DFT results

crystal, symmetry, system, method, remark, surface energy [J/m2]
ordered Zr0.6Ti0.4N, I4/mmm, "(001)-oriented surface, 11.1 Å thick", HSE, doubtful: it includes the strain energy of another functional's geometry, 1.21
RuPtNi2, P4/mmm, "(110)-oriented surface, 11.2 Å thick", WC, doubtful: it includes the strain energy of another functional's geometry, 2.89
FePt3, P63/mmc, "(10-10) surface, 9.5 Å film", MACE-MPA-0 (machine-learned potential), -, 1.75
CsYbI3, Pnma, "(100)-oriented surface, 8.6 Å thick", HSE12, doubtful: it includes the strain energy of another functional's geometry, 0.16
Pd3Ge4, R-3m, "(11-20)-oriented surface, 3.9 Å thick", GGA-PBEsol, -, 1.02
Ba2SrSeO6, Fm-3m, "(110)-oriented surface, 11.8 Å thick", mBEEF, doubtful: it includes the strain energy of another functional's geometry, 1.10
ScZr2Co, Pnma, "(100) surface, 9.2 Å film", LDA, doubtful: it includes the strain energy of another functional's geometry, 2.04
ordered LaSe0.8S0.2, I4/mmm, "(100)-oriented surface, 8.5 Å thick", PET-OMat-S (machine-learned potential), -, 0.83
LuRe2, P6_3/mmc, "(10-10)-oriented surface, 4.6 Å thick", GGA-PBEsol, -, 2.67
Zr2Sn, I4/mcm, "(101)-oriented surface, 4.4 Å thick", optB88-vdW, doubtful: it includes the strain energy of another functional's geometry, 1.52
W2IrRh, I4/mmm, "(100) surface, 5.8 Å film", r²SCAN, -, 3.57
MnRuIrGe, F-43m, "(110) surface, 4.2 Å film", r²SCAN+rVV10, doubtful, 2.22
NbW2, Cmmm, "(100)-oriented surface, 6.4 Å thick", PET-OMAD-S (machine-learned potential), -, 3.70
Na2SrCoO4, I-4, "(100)-oriented surface, 11.4 Å thick", GGA-PBEsol, -, 0.75
SrBiAs, Cmcm, "(001)-oriented surface, 4.3 Å thick", SG4, doubtful: it includes the strain energy of another functional's geometry, 0.52
RbKMnF6, F-43m, "(110)-oriented surface, 8.8 Å thick", HSE, -, 0.16